Relaxed structures from a DFT study of B on Ga's site at the Sb core of the 30° Shockley partial in GaSb (F-43m)

They can include metastable forms and reference structures, such as a clean host or a free molecule. Learned potentials proposed many of the starting structures, and made any amorphous part.

The defect in the dipole's cell (BGa287Sb288), relaxed in r2SCAN:
576
Lattice="23.1983 -21.2788 1.0439 21.9976 21.2788 -0.9209 0 0 17.3492" pbc="T T T"
Sb 13.515 10.16 -0.382
Ga 31.075 11.07 -0.311
Sb 18.605 6.636 -0.195
Sb 26.131 6.623 -0.163
Ga 21.116 7.512 -0.16
Ga 28.625 7.505 -0.221
Sb 21.088 10.166 -0.174
Sb 28.594 10.158 -0.225
Ga 16.039 11.042 -0.245
Ga 23.595 11.047 -0.169
Sb 16.07 13.709 -0.217
Ga 26.099 14.59 -0.161
Sb 23.708 3.084 -0.078
Ga 18.677 3.986 -0.124
Ga 26.202 3.97 -0.106
Sb 23.598 13.704 -0.131
Ga 18.593 14.591 -0.142
Sb 26.129 17.245 -0.081
Sb 18.661 17.251 -0.053
Ga 23.823 0.431 0.049
Ga 21.184 18.153 -0.025
Ga 16.391 0.46 0.107
Ga 14.01 -3.077 0.338
Ga 29.064 -3.1 0.263
Sb 31.694 -7.512 0.435
Sb 34.227 -3.881 0.434
Sb 13.894 -0.386 0.354
Ga 11.608 -6.821 0.503
Ga 34.211 -6.568 0.537
Sb 11.629 -4.206 0.517
Sb 9.08 -7.576 0.642
Ga 6.619 -3.135 0.772
Ga 36.774 -3.038 0.93
Sb 6.716 -0.464 0.963
Ga 4.267 0.474 1.067
Sb 44.603 -0.459 1.184
Ga 42.126 0.447 1.247
Sb 4.579 3.12 1.31
Sb 36.937 -0.392 1.407
Ga 7.132 3.986 1.376
Sb 7.186 6.647 1.483
Ga 37.318 4.056 1.622
Sb 37.354 6.696 1.658
Ga 9.729 7.481 1.695
Sb 34.832 3.219 1.826
Ga 32.361 7.564 1.798
Sb 32.342 10.204 1.827
Ga 12.258 11.09 1.755
Sb 12.404 2.739 1.893
Sb 14.784 6.572 1.868
Sb 29.887 6.634 1.937
Sb 17.3 10.149 1.936
Sb 10.57 -0.572 1.998
Ga 14.841 3.896 1.964
Ga 29.948 3.978 2.005
Sb 22.378 6.628 2.016
Ga 17.306 7.482 1.957
Ga 24.881 7.51 2.007
Sb 24.851 10.165 1.995
Ga 19.818 11.039 1.991
Ga 27.351 11.051 1.952
Sb 19.837 13.701 2.029
Sb 27.351 13.707 1.986
Ga 22.349 14.591 2.048
Sb 32.519 -0.439 2.131
Sb 19.946 3.094 2.068
Sb 27.463 3.085 2.066
Ga 22.447 3.974 2.078
Sb 22.404 17.25 2.137
Ga 24.912 18.15 2.115
Sb 25.125 -0.455 2.21
B 12.67 0.392 2.192
Ga 20.1 0.446 2.24
Ga 27.618 0.431 2.167
Ga 22.77 -17.265 2.35
Sb 17.613 -0.447 2.285
Sb 20.265 -18.165 2.382
Sb 22.833 -14.61 2.43
Ga 25.345 -13.726 2.442
Ga 22.828 -6.641 2.439
Sb 22.767 -3.987 2.368
Ga 17.749 -3.1 2.391
Ga 25.269 -3.107 2.373
Ga 17.847 -13.703 2.494
Sb 17.85 -11.052 2.519
Sb 25.368 -11.067 2.473
Ga 20.35 -10.174 2.473
Ga 27.884 -10.19 2.521
Sb 20.326 -7.521 2.454
Sb 27.876 -7.53 2.493
Ga 15.313 -6.659 2.533
Sb 15.27 -4.005 2.471
Sb 30.352 -3.985 2.477
Ga 32.862 -3.057 2.53
Ga 30.394 -6.646 2.576
Ga 10.385 -3.189 2.618
Sb 32.947 -11.114 2.688
Ga 12.849 -10.219 2.661
Sb 12.835 -7.577 2.693
Sb 35.478 -7.507 2.741
Ga 34.809 0.705 2.66
Ga 7.848 -6.679 2.828
Sb 7.882 -4.027 2.885
Ga 38.011 -6.657 2.983
Ga 8.215 0.467 3.001
Sb 38.066 -3.995 3.071
Ga 40.616 -3.127 3.168
Sb 3.062 -0.46 3.221
Ga 0.586 0.456 3.285
Sb 40.893 -0.472 3.401
Ga 38.425 0.394 3.504
Sb 8.445 3.081 3.538
Sb 38.54 3.087 3.734
Ga 36.111 7.561 3.847
Ga 11.035 3.81 3.906
Sb 11.018 6.518 3.874
Sb 13.519 10.168 3.95
Ga 33.626 4.17 3.986
Sb 33.59 6.778 3.98
Ga 13.517 7.488 4.005
Ga 31.094 11.059 4.02
Sb 18.598 6.628 4.142
Ga 28.636 7.518 4.111
Sb 28.6 10.17 4.109
Ga 16.039 11.054 4.09
Sb 16.061 13.721 4.123
Sb 16.163 3.091 4.169
Sb 31.209 3.09 4.157
Ga 18.675 3.976 4.22
Ga 26.205 3.969 4.23
Sb 26.142 6.624 4.171
Ga 21.11 7.509 4.176
Sb 21.088 10.165 4.16
Ga 23.596 11.05 4.166
Sb 23.609 13.709 4.202
Ga 18.585 14.594 4.201
Ga 26.114 14.599 4.171
Sb 26.168 17.258 4.248
Sb 13.649 -0.38 4.252
Ga 31.275 0.407 4.31
Sb 23.714 3.087 4.257
Sb 18.641 17.253 4.297
Ga 21.161 18.152 4.319
Sb 28.804 -0.459 4.391
Sb 21.387 -0.45 4.395
Ga 16.216 0.448 4.366
Ga 23.874 0.436 4.373
Sb 24.003 -18.159 4.512
Ga 26.526 -17.262 4.528
Ga 21.505 -3.102 4.526
Ga 19.023 -17.269 4.571
Sb 19.083 -14.61 4.644
Sb 26.597 -14.605 4.615
Ga 21.583 -13.722 4.608
Sb 21.597 -11.065 4.639
Ga 24.104 -10.183 4.638
Sb 24.086 -7.527 4.618
Ga 26.597 -6.652 4.646
Ga 19.074 -6.64 4.624
Sb 19.013 -3.988 4.558
Sb 26.541 -3.997 4.566
Ga 29.048 -3.104 4.608
Ga 13.975 -3.045 4.577
Ga 29.122 -13.729 4.682
Sb 29.158 -11.064 4.704
Ga 16.603 -10.175 4.701
Sb 16.58 -7.525 4.687
Sb 14.119 -11.084 4.795
Ga 31.687 -10.191 4.827
Sb 31.7 -7.512 4.77
Ga 11.549 -6.647 4.845
Sb 34.247 -3.884 4.768
Ga 34.219 -6.571 4.87
Sb 11.524 -3.975 4.861
Sb 9.075 -7.57 4.977
Ga 6.679 -3.128 5.099
Ga 36.817 -3.082 5.246
Sb 6.947 -0.465 5.198
Ga 34.898 0.699 5.174
Ga 4.435 0.453 5.331
Sb 44.517 -0.458 5.553
Ga 42.038 0.45 5.635
Sb 4.601 3.11 5.634
Sb 37.183 -0.463 5.69
Ga 7.142 3.981 5.703
Sb 7.195 6.642 5.805
Ga 37.345 4.061 5.919
Sb 37.364 6.699 5.992
Ga 9.74 7.462 6.007
Sb 34.875 3.198 6.075
Ga 12.258 11.09 6.089
Sb 12.322 3.033 6.2
Sb 14.801 6.618 6.208
Ga 32.354 7.577 6.182
Sb 32.34 10.214 6.185
Ga 14.85 3.952 6.297
Ga 29.938 3.983 6.304
Sb 22.375 6.623 6.35
Sb 29.881 6.639 6.276
Ga 17.322 7.506 6.296
Ga 24.877 7.501 6.338
Sb 17.31 10.167 6.269
Sb 24.841 10.154 6.33
Ga 19.828 11.046 6.326
Ga 27.34 11.032 6.29
Sb 27.326 13.682 6.329
Sb 32.744 -0.381 6.412
Sb 19.947 3.092 6.405
Sb 27.456 3.086 6.407
Ga 22.448 3.969 6.415
Sb 19.848 13.705 6.361
Ga 22.359 14.595 6.379
Ga 24.925 18.159 6.434
Sb 17.582 -0.449 6.516
Ga 20.078 0.441 6.515
Sb 22.417 17.253 6.461
Sb 25.091 -0.459 6.577
Ga 12.548 0.411 6.638
Ga 27.571 0.431 6.551
Sb 20.249 -18.162 6.726
Ga 22.758 -17.263 6.693
Sb 22.761 -3.988 6.712
Ga 17.739 -3.097 6.707
Ga 25.263 -3.11 6.715
Sb 22.827 -14.607 6.771
Ga 17.855 -13.7 6.828
Ga 25.339 -13.717 6.783
Sb 25.369 -11.059 6.811
Ga 20.351 -10.172 6.814
Sb 20.323 -7.519 6.799
Sb 27.886 -7.519 6.831
Ga 15.306 -6.626 6.838
Ga 22.825 -6.641 6.781
Sb 15.247 -3.961 6.751
Sb 30.375 -3.963 6.808
Sb 17.852 -11.05 6.861
Ga 27.887 -10.18 6.861
Ga 30.407 -6.63 6.909
Ga 32.89 -3.018 6.852
Sb 32.952 -11.127 7.014
Ga 12.85 -10.219 6.961
Sb 12.837 -7.577 6.955
Sb 35.473 -7.508 7.081
Ga 10.302 -3.253 7.137
Ga 7.819 -6.723 7.17
Ga 38.003 -6.654 7.333
Sb 7.816 -4.084 7.257
Sb 38.047 -3.989 7.439
Ga 40.591 -3.116 7.519
Sb 3.121 -0.45 7.478
Ga 7.934 0.477 7.502
Ga 0.641 0.456 7.562
Sb 10.289 -0.66 7.729
Sb 40.771 -0.451 7.797
Ga 38.283 0.484 7.943
Sb 8.396 3.088 7.894
Sb 38.512 3.144 8.086
Sb 10.989 6.576 8.24
Ga 36.109 7.568 8.181
Ga 10.978 3.893 8.287
Ga 33.642 4.008 8.297
Sb 33.625 6.667 8.304
Ga 13.513 7.5 8.346
Sb 13.519 10.177 8.288
Sb 28.592 10.154 8.448
Ga 16.045 11.053 8.427
Ga 31.074 11.066 8.361
Sb 16.169 3.087 8.498
Sb 31.175 3.118 8.484
Sb 18.606 6.638 8.479
Sb 26.128 6.621 8.511
Ga 21.117 7.511 8.513
Ga 28.623 7.502 8.453
Sb 21.088 10.166 8.499
Ga 23.594 11.046 8.505
Sb 16.073 13.717 8.456
Sb 23.594 13.703 8.543
Ga 18.596 14.596 8.531
Ga 26.094 14.588 8.511
Ga 31.401 0.474 8.556
Sb 23.706 3.082 8.597
Ga 18.67 3.985 8.551
Ga 26.2 3.968 8.569
Sb 26.121 17.243 8.591
Sb 18.662 17.254 8.62
Ga 21.185 18.155 8.648
Sb 13.995 -0.477 8.75
Sb 28.906 -0.451 8.692
Sb 21.31 -0.449 8.73
Ga 16.442 0.447 8.716
Ga 23.807 0.429 8.718
Sb 24.014 -18.161 8.84
Ga 19.019 -17.263 8.918
Ga 26.535 -17.264 8.854
Sb 26.604 -14.607 8.943
Ga 21.58 -13.72 8.95
Sb 18.988 -3.98 8.891
Sb 26.55 -3.987 8.903
Ga 21.484 -3.099 8.862
Ga 29.063 -3.102 8.94
Sb 19.077 -14.603 8.988
Ga 29.131 -13.737 9.013
Sb 21.6 -11.062 8.979
Sb 29.16 -11.071 9.039
Ga 16.586 -10.165 9.032
Ga 24.108 -10.179 8.978
Sb 16.552 -7.508 9.015
Sb 24.093 -7.522 8.957
Ga 19.053 -6.635 8.961
Ga 26.605 -6.645 8.983
Ga 14.031 -3.134 8.958
Sb 14.094 -11.06 9.132
Sb 31.696 -7.516 9.106
Sb 34.229 -3.881 9.108
Ga 31.689 -10.198 9.156
Ga 11.607 -6.823 9.173
Ga 34.212 -6.569 9.21
Sb 11.626 -4.21 9.177
Sb 9.077 -7.581 9.314
Ga 6.608 -3.132 9.446
Ga 36.776 -3.039 9.604
Sb 6.652 -0.455 9.614
Ga 4.217 0.48 9.725
Sb 44.605 -0.457 9.857
Ga 42.128 0.447 9.921
Sb 4.57 3.121 9.984
Sb 36.94 -0.392 10.083
Ga 7.125 3.988 10.055
Sb 7.183 6.649 10.158
Ga 37.319 4.058 10.298
Sb 37.354 6.698 10.333
Ga 9.72 7.497 10.371
Ga 12.26 11.094 10.43
Sb 12.365 3.045 10.512
Sb 34.833 3.22 10.5
Sb 14.815 6.636 10.541
Ga 32.36 7.564 10.473
Sb 32.34 10.204 10.501
Ga 14.87 3.978 10.626
Sb 29.886 6.633 10.612
Ga 17.332 7.518 10.633
Sb 17.313 10.177 10.611
Ga 27.341 11.036 10.626
Sb 10.369 -0.672 10.663
Sb 19.939 3.092 10.742
Sb 27.461 3.085 10.741
Ga 29.946 3.977 10.68
Sb 22.374 6.624 10.691
Ga 24.876 7.503 10.681
Sb 24.843 10.157 10.67
Ga 19.829 11.053 10.666
Sb 19.843 13.712 10.704
Sb 27.332 13.688 10.659
Ga 22.353 14.596 10.723
Sb 32.521 -0.44 10.806
Ga 27.607 0.43 10.842
Ga 22.441 3.971 10.753
Sb 22.405 17.254 10.812
Ga 24.912 18.152 10.789
Sb 25.108 -0.455 10.885
Ga 12.739 0.435 10.908
Ga 20.082 0.442 10.91
Ga 22.77 -17.265 11.025
Sb 22.757 -3.982 11.042
Ga 25.262 -3.106 11.048
Sb 17.593 -0.447 10.951
Sb 20.266 -18.165 11.057
Sb 22.835 -14.61 11.105
Ga 25.347 -13.726 11.118
Sb 25.37 -11.068 11.148
Ga 20.346 -10.169 11.148
Sb 20.318 -7.515 11.129
Ga 22.822 -6.637 11.114
Sb 15.263 -3.994 11.144
Ga 17.746 -3.098 11.064
Ga 17.845 -13.693 11.17
Sb 17.843 -11.039 11.195
Ga 27.887 -10.19 11.197
Sb 27.878 -7.531 11.169
Ga 15.308 -6.648 11.205
Sb 30.354 -3.989 11.152
Ga 32.863 -3.058 11.205
Ga 12.847 -10.216 11.335
Ga 30.397 -6.652 11.251
Ga 10.337 -3.259 11.283
Ga 34.812 0.705 11.334
Sb 32.945 -11.103 11.363
Sb 12.831 -7.573 11.366
Sb 35.479 -7.504 11.416
Ga 7.826 -6.714 11.5
Sb 7.844 -4.071 11.559
Ga 38.013 -6.655 11.658
Sb 38.069 -3.993 11.746
Ga 8.12 0.451 11.669
Ga 40.618 -3.126 11.843
Sb 3.058 -0.459 11.901
Ga 0.584 0.455 11.965
Sb 40.898 -0.471 12.078
Ga 38.429 0.393 12.181
Sb 8.438 3.065 12.208
Sb 38.541 3.086 12.408
Ga 36.111 7.564 12.522
Ga 11.003 3.881 12.605
Sb 11 6.569 12.573
Sb 13.519 10.177 12.629
Ga 33.626 4.171 12.661
Sb 33.589 6.779 12.655
Ga 13.519 7.499 12.684
Ga 31.093 11.055 12.696
Sb 16.151 3.092 12.839
Sb 31.209 3.09 12.832
Sb 18.599 6.631 12.818
Sb 26.14 6.622 12.846
Ga 28.634 7.516 12.787
Sb 21.088 10.166 12.836
Sb 28.598 10.167 12.784
Ga 23.596 11.049 12.842
Ga 16.042 11.061 12.768
Sb 16.062 13.727 12.8
Ga 26.11 14.594 12.847
Sb 23.709 3.086 12.931
Ga 18.664 3.976 12.891
Ga 26.202 3.967 12.905
Ga 21.111 7.509 12.852
Sb 23.606 13.707 12.878
Ga 18.587 14.597 12.877
Sb 26.161 17.253 12.924
Ga 31.273 0.407 12.982
Sb 18.644 17.255 12.973
Ga 21.164 18.153 12.996
Sb 28.801 -0.46 13.062
Sb 21.36 -0.447 13.08
Ga 16.29 0.447 13.098
Ga 23.854 0.434 13.051
Sb 24.003 -18.16 13.188
Ga 19.023 -17.268 13.245
Ga 26.525 -17.262 13.205
Sb 19.004 -3.983 13.236
Sb 26.538 -3.997 13.239
Ga 21.497 -3.098 13.204
Sb 13.794 -0.469 13.223
Sb 19.082 -14.608 13.316
Sb 26.598 -14.606 13.292
Ga 21.584 -13.722 13.282
Sb 21.597 -11.064 13.312
Ga 24.104 -10.183 13.312
Sb 24.084 -7.526 13.291
Ga 26.596 -6.652 13.32
Ga 19.066 -6.635 13.302
Ga 14.007 -3.114 13.315
Ga 29.047 -3.106 13.281
Ga 29.124 -13.729 13.361
Sb 29.159 -11.065 13.382
Ga 16.597 -10.159 13.379
Sb 16.567 -7.505 13.373
Sb 31.701 -7.515 13.45
Sb 34.248 -3.886 13.444
Sb 14.117 -11.08 13.47
Ga 31.689 -10.196 13.512
Ga 11.544 -6.644 13.52
Ga 34.221 -6.573 13.547
Sb 11.522 -3.972 13.534
Sb 9.073 -7.575 13.651
Ga 6.673 -3.145 13.776
Ga 34.898 0.699 13.848
Ga 36.818 -3.083 13.921
Sb 6.932 -0.482 13.891
Ga 4.431 0.45 14.018
Sb 44.525 -0.457 14.238
Ga 42.043 0.449 14.314
Sb 4.602 3.107 14.311
Sb 37.183 -0.463 14.365
Ga 7.146 3.974 14.374
Sb 7.197 6.636 14.485
Ga 37.345 4.061 14.593
Sb 34.875 3.198 14.749
Sb 37.364 6.699 14.666
Ga 9.738 7.459 14.722
Ga 12.257 11.087 14.773
Sb 12.328 3.025 14.87
Sb 14.801 6.619 14.885
Ga 32.354 7.577 14.858
Sb 17.31 10.168 14.945
Sb 32.34 10.215 14.861
Ga 14.849 3.954 14.973
Ga 29.938 3.983 14.978
Sb 22.375 6.623 15.027
Sb 29.881 6.639 14.951
Ga 17.322 7.507 14.97
Ga 24.877 7.502 15.014
Sb 24.843 10.155 15.006
Ga 19.828 11.047 15.002
Ga 27.341 11.034 14.966
Sb 19.848 13.705 15.038
Sb 27.33 13.685 15.005
Sb 32.744 -0.381 15.084
Sb 19.944 3.092 15.078
Sb 27.456 3.086 15.08
Ga 22.446 3.969 15.09
Ga 22.36 14.596 15.056
Sb 22.419 17.254 15.139
Ga 24.928 18.158 15.114
Sb 25.089 -0.459 15.249
Ga 20.078 0.442 15.229
Ga 27.569 0.431 15.222
Sb 17.583 -0.448 15.266
Sb 20.25 -18.162 15.4
Ga 22.76 -17.264 15.369
Sb 22.828 -14.608 15.445
Sb 22.76 -3.988 15.385
Ga 17.743 -3.098 15.396
Ga 25.263 -3.11 15.388
Ga 17.854 -13.7 15.5
Ga 25.34 -13.718 15.459
Sb 25.369 -11.06 15.485
Sb 17.852 -11.049 15.533
Ga 20.35 -10.172 15.487
Ga 27.887 -10.18 15.536
Sb 20.322 -7.519 15.472
Sb 27.886 -7.519 15.504
Ga 15.304 -6.624 15.549
Ga 22.824 -6.641 15.455
Sb 15.251 -3.96 15.5
Sb 30.375 -3.962 15.482
Ga 32.89 -3.018 15.526
Ga 12.59 0.435 15.469
Ga 12.849 -10.216 15.638
Sb 12.834 -7.573 15.634
Ga 30.407 -6.629 15.584
Sb 32.951 -11.129 15.71
Sb 35.473 -7.51 15.76
Ga 7.824 -6.722 15.845
Ga 10.316 -3.25 15.82
Sb 7.827 -4.082 15.932
Ga 38.002 -6.654 16.011
Sb 38.046 -3.989 16.115
Ga 40.591 -3.116 16.195
Sb 3.139 -0.453 16.173
Ga 0.656 0.453 16.249
Ga 7.953 0.473 16.182
Sb 10.318 -0.651 16.42
Sb 40.77 -0.452 16.473
Ga 38.282 0.484 16.617
Sb 8.406 3.078 16.568
Sb 38.512 3.143 16.76
Sb 10.998 6.507 16.941
Ga 36.109 7.567 16.855
Ga 11.011 3.79 17.014
Ga 33.641 4.008 16.972
Sb 33.625 6.666 16.979
Ga 13.503 7.477 17.029
Ga 31.402 0.474 17.228
Sb 16.174 3.093 17.175
Sb 31.175 3.118 17.158
Sb 21.332 -0.451 17.418
Sb 28.908 -0.45 17.362
Sb 24.017 -18.161 17.516
Ga 26.539 -17.267 17.53
Ga 21.492 -3.102 17.54
Ga 19.019 -17.265 17.591
Sb 26.604 -14.609 17.619
Ga 21.58 -13.721 17.623
Sb 24.094 -7.524 17.628
Ga 19.059 -6.639 17.639
Sb 18.998 -3.985 17.572
Sb 26.551 -3.987 17.575
Sb 19.078 -14.606 17.659
Ga 29.13 -13.739 17.69
Sb 21.601 -11.064 17.651
Sb 29.159 -11.072 17.715
Ga 16.59 -10.178 17.71
Ga 24.108 -10.18 17.651
Sb 16.562 -7.525 17.701
Ga 26.606 -6.644 17.656
Sb 14.094 -11.062 17.806
Ga 31.685 -10.192 17.84
